Simulation summary

rev-vdW-DF2 with HSE06 band edges predicts that a Sn dopant on a Se site in ZnMgSe2 (P-4m2, #115) (ordered compound, μ_i set to the pure elements) (remark: not checked against measurements) has a formation energy (E_F = E_g/2) of 4.07 eV and a most stable charge state with the Fermi level at midgap of 0.00 e.
HSE06 on r²SCAN geometries predicts that Pmc21 MgZnO2 doped with 1.3×10^21 cm^-3 Cl on O sites (3.12% substitution) (ordered alloy, periodic array of neutral dopants, site beside 2 Mg and 2 Zn, at the undoped r2SCAN lattice, site symmetry m, no spin-orbit coupling) (remark: not checked against measurements; another form is close in energy, and other methods may prefer it) has a Fermi level relative to the conduction band minimum in the rigid-band model of the undoped host with the same number of electrons of 1.103 eV and a density of states at E_F with the host bands unperturbed and E_F shifted to give the same electron concentration of 2.2e+21 per eV per cm³.
r²SCAN+rVV10 gives the band of the O-H stretch of weakly hydrogen-bonded OH bonded to Si (one mode per cell) at the reacting site before the step O-H* + O-MoCl4* → (O)2MoCl3* + HCl (earlier: MoCl5 binds at O-H and loses Cl as HCl) on amorphous SiO2 with 4.1 OH per nm² (1.5 nm² cell) (remark: one small patch, and a learned potential made the glass) a mean bond distance of the stretching bonds of 0.964 Å, a bond-parallel Cartesian force constant k_∥ between the two bonded atoms of 47.9 eV/Å² and a H···Cl hydrogen-bond length of 2.46 Å.
HSE gives a Mo dopant on a Ga site in monoclinic gallium oxide (charge +1, spin 1, on the Ga site with 6 O at a mean 2.00 Å, about C1 symmetry, nucleus: Ga with 6 O at 1.92 to 2.08 Å, 3.09 Å from the atom with the most spin) a ⁶⁹Ga quadrupole coupling constant of 12.7 MHz, an asymmetry parameter of the electric-field-gradient (EFG) tensor of 0.23, a Voronoi spin population of the atom of 0.011 electrons, a s-projected spin magnetization within the atom's PAW sphere of 0.008 electrons, a spin-up minus spin-down p occupation in the atom's PAW sphere of 0.004 electrons and a d-projected spin magnetization within the atom's PAW sphere of 0.001 electrons.
PBEsol on r²SCAN+rVV10 geometries gives a wurtzite Al0.67Sc0.33N(0001) capacitor with short-circuited Mo(110) electrodes (8 cation planes thick, ordered alloy with zigzag chains of the rarer cation, bcc Mo strained to fit the film, abrupt single-domain model, with Hf in place of all the outermost cations at its top interface, polarized toward the top interface) (remark: the same calculation in HSE06 missed its lab check) an E_C − E_F at the interface that the polarisation points away from of 0.66 eV, an electron barrier height for polarization directed toward the interface of 0.76 eV, a hole injection barrier at the electrode from which the polarization points away of 2.08 eV and a hole Schottky barrier height with polarization pointing toward the interface of 1.98 eV.
r²SCAN on HSE06 geometries gives a Ge dopant on a Zr site paired with an Al dopant on a Zr site in m-zirconia (charge 0, spin 1/2, about C1 symmetry, nucleus: Al with 6 O at 1.88 to 2.01 Å, part of the defect, 1.93 Å from the atom with the most spin) (remark: a lower, rearranged state exists; the isotropic part lacks core polarization) an isotropic hyperfine parameter a for ²⁷Al of -21.0 MHz and a ²⁷Al dipolar hyperfine coupling b (A_∥ = a_iso + 2b) of 0.93 MHz.
r²SCAN gives an O atom (bonded to 2 In and 2 Ga; 2.96 Å from the defect) at interstitial H (charge -1; as a hydroxyl; nearest metals Ga at 2.4 Å, Ga at 2.5 Å, In at 3.1 Å, Ga at 3.3 Å and Ga at 3.3 Å) in amorphous In-Ga-Zn-O (In:Ga:Zn = 1:2:1) (remark: not checked against measurements; a learned potential made the glass; metals trap two of the electrons, and in HSE06 such forms are almost never as stable as charge +1; includes a lasting rearrangement of the glass; without the cell's charged background, about 0.2 eV higher per unit of positive charge; with the core hole its sign may differ) an initial-state oxygen 1s core-electron binding energy minus its mean value in the film without defects of 0.61 eV and an O 1s binding energy shift in the initial-state approximation, relative to the same atom without the defect of -0.19 eV.
r²SCAN+rVV10 predicts that the reaction SiHCl3(g) → SiHCl2* + Cl* (dissociative adsorption; SiHCl2 goes to the Ge atom and Cl to the B atom) at the two atoms of one dimer (bare Ge and bare B) on otherwise H-terminated Ge(001)-(2×1) (2.56 nm² supercell) (remark: its electronic state is in doubt) has a Si-Ge internuclear distance across the new bond in the optimized product structure of 2.37 Å and a Cl-B internuclear distance across the new bond in the optimized product structure of 1.84 Å.
DD-r²SCAN + one-dimensional multiphonon theory with HSE06 coupling gives a native O interstitial in HZO (HfZrO4) (Pc, #7) (net spin moment: 0 μB for charge +2, 1 μB for charge +1, metastable defect configuration for charge +2) (remark: one charge is never the lowest (negative U); one vibration describes it poorly; the host also self-traps holes; such values missed their lab check badly, and real capture can be far faster) a direct non-radiative multiphonon capture cross-section for holes at 300 K, defect initially in charge state +1 of 5.6e-23 cm².
r²SCAN-D4/SMD//B3LYP-D4 gives Si-C bond breaking by NH2O⁻ in the water-solvated Si(OH)F2-CH3 cluster model of a low-permittivity organosilicate (plus 3 explicit H2O, etchant conc. 1 M, proceeding associatively) (remark: this method missed its lab check) a ΔG_RC relative to isolated reactants (T = 25 °C) of -26.3 kJ/mol, a Gibbs energy of the first transition state relative to the separated reactants (2 Si-O bonds form and H transfer, 25 °C) of 68.1 kJ/mol, a G(adduct intermediate) − G(separated reactants) at 25 °C of 25.8 kJ/mol, a free energy of the second transition state (Si–C bond breaking and hydrogen transfer) relative to the isolated reactants at 25 °C of 78.1 kJ/mol and a G(product complex) − G(separated reactants) at 25 °C of -124.2 kJ/mol.
r²SCAN+rVV10 gives the short-circuited V(110)/Pca2_1-Hf0.5Zr0.5O2(001)/V(110) heterostructure (8 cation planes thick, ordered alloy, bcc V strained to fit the film, abrupt single-domain model, polarization counted from cubic fluorite, polarized from bottom to top, with one O moved from the film's outermost layer into the electrode at the bottom interface, one per 79 Å², neutral cell, planes counted from the interface that the polarization points away from) (remark: not checked against measurements) a layer-averaged cation Bader charge (cation layer 7) of 2.65 e and a layer-averaged cation Bader charge (cation layer 8) of 2.07 e.
DD-r²SCAN gives a Zr dopant on an Al site paired with a Ca dopant on an Al site in aluminum nitride (AlN) (most favourable atomic arrangement for each defect charge) (remark: not checked against measurements) a (0/-) CTL above the VBM of 5.62 eV, a shift per unit pressure of the (0/-1) defect level measured from the valence band edge, E_T − E_V of 10 meV/GPa and a pressure derivative of the (0/-1) level depth below the conduction-band minimum of 34 meV/GPa.
harmonic transition-state theory on r²SCAN+rVV10//rev-vdW-DF2 predicts that Ru(acac)2(CO)2* → Ru(CH3C(O)CHC(CH2)O)(acac)(CO)2* + H* on Ru(0001) with 5.7 NH nm⁻² preadsorbed (1.59 nm² cell, acac: acetylacetonate) (remark: the same calculation in rev-vdW-DF2 missed its lab check on clean surfaces' barriers; may be too fast, as any rise to the separated fragments isn't counted) has a 200 °C forward rate constant, log10(k/s⁻¹) of 13.0, a 300 °C forward rate constant, log10(k/s⁻¹) of 13.0 and a 400 °C forward rate constant, log10(k/s⁻¹) of 13.0.
r²SCAN predicts that Mg-Si co-doped h-BN-like GaN (8.33% Mg, 8.33% Si of cation sites), constrained to be planar (wz (0001) in-plane lattice, ε_∥ = +2%, 1 SQS, Ga40Mg4Si4N48) (remark: not checked against measurements) has an energy referenced to the wurtzite film of 446.7 meV per formula unit.
one-shot HSE06 on r²SCAN+rVV10 orbitals and geometries predicts that an antipolar Pbca HfO2 (001) slab in vacuum (6 cation layers) (indexed on a 10.0 × 5.2 × 5.0 Å cell, bare, doped with 1 Al for Hf and 1 interstitial H per 52 Å² cell, dopants in the middle layers) (remark: not checked against measurements) has a dissolution energy of aluminium from α-alumina and H2O, with monoclinic HfO2 as by-product of 1.161 eV per Al.
RPBE//rev-vdW-DF2 predicts that adsorbed layer of F atoms on Al-terminated NiAl(100) (supercell area of 1.0 nm²) (remark: not checked against measurements; the surface itself rearranges) has a mean energy of formation per adsorbate from F2(g) at 14.1 per nm² of -4.27 eV.
rev-vdW-DF2 predicts that (CH3)2NNH2 adsorbed on Rh(111) precovered with 1.9 (Cp) per nm² (1.57 nm² cell) (remark: this method missed its lab check on clean surfaces; the clean surface's cell may differ in width) has a change in adsorption energy relative to the clean surface (positive = weaker binding) of 0.45 eV.
r²SCAN on HSE06 geometries gives a Ti dopant on a Ga site in gallium phosphide (GaP) (charge 0, spin 1/2, about D2 symmetry, nucleus: Ga with 4 P at 2.36 Å, 3.87 Å from the atom with the most spin, mean of 4 alike) a Voronoi spin population of the atom of 0.009 electrons.
HSE gives an O vacancy with added H near the interface of amorphous HfO2 on amorphous SiO2 (model 2) (1.0 Å into the amorphous HfO2 from interface 1) (remark: one site in one model; a lower structure may be missing; the passivant doesn't stay bonded at the defect; its depth differs with its charge; not checked against measurements) a binding energy E_b referenced to an isolated H atom, positive for a bound state, with the defect charge unchanged at +2 of 1.69 eV.
RPBE predicts that Mg substituting for Al at the coincidence interface of Al-terminated θ-CuAl2(001) with TiN(001) (one solute atom per 0.72 nm², matched at 1:4 surface cells, rotated by 0°, TiN strained by 0.3% and 0.3%) (remark: not checked against measurements; an idealized interface, with no sites tried inside the TiN) has a min E_seg vs. substitutional solute in bulk CuAl2 (E_seg < 0: segregation favored) of -0.08 eV.
r²SCAN gives a P dopant on a N site paired with a Fe dopant on a Ga site in gallium nitride (GaN) (most favourable atomic arrangement for each defect charge) (remark: not checked against measurements) an Ω_rel at q = 0 of 14.5 Å3, a formation energy sensitivity to equibiaxial tensile strain in the (001) plane for the defect with charge 0, ∂E_form/∂ε of -290 meV/% and a ∂E_form/∂ε for [100] uniaxial loading with free lateral relaxation, tensile strain positive, charge 0 of -98 meV/%.
HISS predicts that an In vacancy near the interface of HfO2 on In-terminated InAs(001) (6.7 Å into the InAs from interface 2, the lower cation-terminated (001) face of InAs against HfO2, at a site bonded to 4 As) (remark: one site in one model; one charge is only metastable; the defect moves or rebonds away from this site; a broken-symmetry spin state; the same calculation in HSE06 missed its lab check) has a trap energy E_T − E_V for the 0/-1 transition, with respect to the InAs valence band of 0.61 eV.
rev-vdW-DF2//r²SCAN+rVV10 gives the removal of one surface atom as H2O(g) on tetragonal SrTiO3(001) (SrO termination), clean at the outset, carrying 9.9 adsorbed HF per nm² (1.21 nm² supercell) (remark: not checked against measurements; a rebuilt layer, which a real surface needn't reach; an upper bound) a minimum removal energy over the sites sampled, any ligands coming from the surface of 0.83 eV.
r²SCAN gives interstitial C in BN (F-43m) (charge -1, 1 unpaired electron) a d(C–N) to the closest N atom of 1.31 Å, a bond-stretching force constant k between C and its nearest N neighbor of 56.5 eV/Å², a C–B distance to the 2 nearest B neighbors of 1.45 Å and a C–B stretching force constant for the 2 nearest B neighbors of 31.8 eV/Å².